Calculated properties

Compound	Case	Theory	Elastic dipole P at charge -1, Fermi level at the valence band maximum, with Pij = P δij (positive for expansion of the host) [eV]
cubic diamond (C)	Pd on a lattice site, lowest-energy configuration for each charge state	DFT (r2SCAN)	38.6